Simulation summary

formula	space group	functional	cohesive energy correction ΔE_coh from diffusion quantum Monte Carlo [eV atom⁻¹]
I2O5	P21/c	diffusion Monte Carlo on cohesion (with LDA's fixed nodes, against r²SCAN+rVV10)	-0.33
AlPS4	P-42c	diffusion Monte Carlo on cohesion (with LDA's fixed nodes, against r²SCAN+rVV10)	-0.15
(C3H7ON)(CH4ON2)3	P-1	diffusion Monte Carlo on cohesion (with LDA's fixed nodes, against r²SCAN+rVV10)	-0.02
SrBr2·2H2O	C2/m	diffusion Monte Carlo on cohesion (with LDA's fixed nodes, against r²SCAN+rVV10)	-0.03
Be2SeS	P-4m2	diffusion Monte Carlo on cohesion (with LDA's fixed nodes, against r²SCAN)	-0.17
Be11C4N2	C2/m	diffusion Monte Carlo on cohesion (with LDA's fixed nodes, against r²SCAN+rVV10)	-0.36
Be2MgP2	P-3m1	diffusion Monte Carlo on cohesion (with LDA's fixed nodes, against r²SCAN+rVV10)	-0.38
Cs2As3	Fmmm	diffusion Monte Carlo on cohesion (with LDA's fixed nodes, against r²SCAN)	-0.02
LiSb3O4Br2	Amm2	diffusion Monte Carlo on cohesion (with LDA's fixed nodes, against r²SCAN)	-0.03
β-SeO2	Pmc21	diffusion Monte Carlo on cohesion (with LDA's fixed nodes, against r²SCAN+rVV10)	-0.26
LiAlB14	Imma	diffusion Monte Carlo on cohesion (with LDA's fixed nodes, against r²SCAN)	-0.16
tetragonal LiBO2	-	diffusion Monte Carlo on cohesion (with LDA's fixed nodes, against r²SCAN)	0.00